DFT results

Q: What does r2SCAN+U give for rhombohedral NiMnCr2O6 (R3, no. 146)?
A: The formation enthalpy is -1.99 eV/atom.

Q: What does r2SCAN+rVV10 give for monoclinic YBiS3 (C2, no. 5) (no spin)?
A: The formation enthalpy is -1.37 eV/atom.

Q: What does r2SCAN+rVV10 give for TiWS4 (P-3m1)?
A: The formation enthalpy is -1.18 eV/atom.

Q: What does HSE06 hybrid DFT give for tetragonal YCdAsO (P4/nmm, no. 129)?
A: The formation enthalpy is -1.83 eV/atom.

Q: What does r2SCAN+U give for MnFe6In3GaTiO18 (Pnn2)?
A: The formation enthalpy is -1.93 eV/atom.

Task: estimate the r2SCAN meta-GGA result for tetragonal La2ScNiPt2C4 (P4/mmm, no. 123).
Answer: formation enthalpy -0.27 eV/atom

Task: estimate the r2SCAN meta-GGA result for BeMoSiO6 (P1).
Answer: formation enthalpy -2.49 eV/atom

Task: estimate the HSE06 hybrid DFT result for tetragonal MgCd2Ge3P6 (I-42d, no. 122).
Answer: formation enthalpy -0.24 eV/atom

Task: estimate the r2SCAN meta-GGA result for tetragonal V2ZnSi3 (P4/mmm, no. 123).
Answer: formation enthalpy -0.32 eV/atom

Task: estimate the r2SCAN meta-GGA result for orthorhombic tricopper silicide (Pmmn, no. 59) (no spin).
Answer: formation enthalpy -0.06 eV/atom
As measured, Cu3Si (phase not stated) has a formation enthalpy of -13.6 kJ/mol.

Task: estimate the r2SCAN meta-GGA result for orthorhombic potassium aurate(III) (Cmcm, no. 63).
Answer: formation enthalpy -0.91 eV/atom

Q: What does r2SCAN+rVV10 give for Ge3As2Se3 (P4/mmm)?
A: The formation enthalpy is 0.03 eV/atom.

Task: estimate the r2SCAN meta-GGA result for Fe2BP (P21) (no spin).
Answer: formation enthalpy -0.02 eV/atom

Task: estimate the r2SCAN+rVV10 result for monoclinic HfInBiSe (Cm, no. 8) (no spin).
Answer: formation enthalpy -0.68 eV/atom

Q: What does r2SCAN meta-GGA give for monoclinic BeGa2SiN4 (Pc, no. 7)?
A: The formation enthalpy is -1.01 eV/atom.

Q: What does r2SCAN meta-GGA give for tetragonal ZrCoSi (P4/nmm, no. 129)?
A: The formation enthalpy is -0.80 eV/atom.

Q: What does r2SCAN+rVV10 give for monoclinic AlSn2Se5F (P2/m, no. 10)?
A: The formation enthalpy is -1.02 eV/atom.

Task: estimate the r2SCAN meta-GGA result for triclinic Cu2IrO4 (P-1, no. 2).
Answer: formation enthalpy -0.70 eV/atom

Q: What does r2SCAN meta-GGA give for orthorhombic Zr2SiN4 (Fddd, no. 70)?
A: The formation enthalpy is -1.54 eV/atom.

Q: What does r2SCAN+U give for monoclinic KLiV4O8 (C2/m, no. 12)?
A: The formation enthalpy is -2.42 eV/atom.

Task: estimate the r2SCAN+U result for triclinic Fe9O14 (P-1, no. 2).
Answer: formation enthalpy -1.62 eV/atom

Task: estimate the r2SCAN+rVV10 result for Ge5Se4S (C2/m).
Answer: formation enthalpy -0.24 eV/atom

Task: estimate the r2SCANh result for monoclinic GaTi2SbO8 (P2/c, no. 13).
Answer: formation enthalpy -2.56 eV/atom

Q: What does r2SCAN+rVV10 give for YScTe3 (P2/c)?
A: The formation enthalpy is -1.56 eV/atom.

Task: estimate the rev-vdW-DF2 result for rhombohedral Ge2SeS (R3m, no. 160).
Answer: formation enthalpy -0.27 eV/atom

Task: estimate the r2SCAN meta-GGA result for NbWMn6 (P3m1).
Answer: formation enthalpy 0.05 eV/atom

Q: What does r2SCAN meta-GGA give for tetragonal Y2TiAl (P4/nmm, no. 129)?
A: The formation enthalpy is -0.16 eV/atom.

Q: What does r2SCAN meta-GGA give for orthorhombic Pt2Au2ZrO5 (Pmn21, no. 31)?
A: The formation enthalpy is -1.31 eV/atom.

Task: estimate the r2SCAN meta-GGA result for tetragonal TbMnSi (P4/nmm, no. 129).
Answer: formation enthalpy -0.67 eV/atom

Q: What does r2SCAN meta-GGA give for BaZrNbSe5 (P1)?
A: The formation enthalpy is -1.55 eV/atom.

Q: What does r2SCAN+rVV10 give for monoclinic CuPtS2 (P2/m, no. 10)?
A: The formation enthalpy is -0.33 eV/atom.

Task: estimate the DFT (PBEsol) result for monoclinic FeNi3Ge4 (Pm, no. 6).
Answer: formation enthalpy -0.32 eV/atom